Computed values

Within transition-state theory on RPBE//r2SCAN+rVV10, the reaction O-Ni(acac)* + H2S → O-Ni(SH)* + Hacac (co-reactant's ligand exchange; following O-H* + Ni(acac)2 → O-Ni(acac)* + Hacac; the grafted Ni is bonded to one O and one OH of the surface) on α-cristobalite SiO2(101) with 4.9 single Si-OH groups per nm² (in-plane supercell area 1.63 nm²) (remark: r2SCAN+rVV10 missed its lab check on barriers) is found to have a log10(rate/s⁻¹) per free site from the gas at 1 Torr, 100 °C of -1.3, a log10(rate/s⁻¹) per free site from the gas at 1 Torr, 200 °C of -0.6, a log10(rate/s⁻¹) per free site from the gas at 1 Torr, 300 °C of -0.2 and a log10(rate/s⁻¹) per free site from the gas at 1 Torr, 400 °C of 0.2.

The reaction Si2H6(g) → SiH3* + SiH3* (dissociative adsorption; the two halves go to the two atoms of one dimer) at whichever two nearby dimer atoms give the lowest path (bare Ge and bare Ge) on clean Ge(001)-2×1, strained by −3.0% in its plane (2.41 nm² cell) was studied in transition-state theory on rev-vdW-DF2//r2SCAN+rVV10 (remark: r2SCAN+rVV10 missed its lab check on barriers; a lower path may exist), where its log10(rate/s⁻¹) per free site from the gas at 1 Torr, 300 °C equals -3.7, its log10(rate/s⁻¹) per free site from the gas at 1 Torr, 400 °C equals -2.8, its log10(rate/s⁻¹) per free site from the gas at 1 Torr, 500 °C equals -2.2, its common logarithm of the rate constant in s⁻¹ for the adsorbed reactant to cross the barrier at 300 °C equals 3.2, its common logarithm of the rate constant in s⁻¹ for the adsorbed reactant to cross the barrier at 400 °C equals 4.5 and its common logarithm of the rate constant in s⁻¹ for the adsorbed reactant to cross the barrier at 500 °C equals 5.5.